{"formula": "KZn(O2)Cl3", "sg": "P21/c", "xc": "r2SCAN+rVV10", "size of the Zn NMR quadrupolar coupling CQ [MHz]": 19.1, "frequency of the uppermost Zn NQR line [MHz]": 5.25}
{"formula": "Rb3Tl3SrBr8", "sg": "R-3m", "xc": "r2SCAN+rVV10", "average Rb Bader charge [e]": 0.84, "average Tl Bader charge [e]": 0.68, "average Sr Bader charge [e]": 1.58, "average Br Bader charge [e]": -0.77}
{"formula": "intermetallic La3CoBi", "sg": "I4/mcm, tetragonal", "xc": "r2SCAN+rVV10", "La–Co nearest-neighbor distance [Å]": 2.47, "La–Bi nearest-neighbor distance [Å]": 3.74}
{"formula": "intermetallic CaTa2Ir2", "sg": "I4/mmm, tetragonal", "xc": "DFT (r2SCAN)", "plasma frequency [eV]": 3.55, "root-mean-square Fermi velocity [×10⁵ m/s]": 4.23, "λ × ρ0 [×10⁻¹⁶ Ω m²]": 18.1, "ωp,min [eV]": 3.54, "ωp,max [eV]": 3.57, "resistivity × MFP along the best axis [×10⁻¹⁶ Ω m²]": 15.8}